| Compound | Case | Functional | Remark | Energy of adsorption, negative when adsorption is favorable [eV] |
|---|---|---|---|---|
| VOCl3 on α-cristobalite SiO2(101) with 4.9 single silanols per nm² | adsorbed without dissociation, 0.61/nm² | rev-vdW-DF2//r²SCAN+rVV10 | the same calculation in r2SCAN+rVV10 missed its lab check | -0.37 |
| β-phase Si3N4(0001) with 6.0 OH and 6.0 NH per square nanometre and SiH2Cl2 adsorbed on it | adsorbed without dissociation, 0.67/nm² | RPBE-D3//r²SCAN+rVV10 | not checked against measurements; the surface is metastable, as it has a lower form | -0.38 |
| NO on Si(100)(2×1) with a single OH and a single H on each dimer, the OH groups aligned on one side of the row | adsorbed without dissociation, 0.85/nm² | ωB97M-V//r²SCAN+rVV10 | not checked against measurements; at best metastable, as a reacted form is lower in r2SCAN+rVV10 | -0.21 |
| ZnEt2 adsorbed on hydroxylated monoclinic HfO2(-111), with 2.3 terminal OH, 2.3 bridging OH and 2.3 H2O per nm² | adsorbed without dissociation, 0.76/nm² | rev-vdW-DF2//r²SCAN+rVV10 | not checked against measurements | -0.63 |